Calculated properties

HSE06 run on rhombohedral Ga8C3N4 in R-3m finished: calculated band gap = 0.00 eV
r2SCAN+rVV10 run on KSr2TiTa3Ru8Sn4 in P4/mmm finished: calculated band gap = 0.00 eV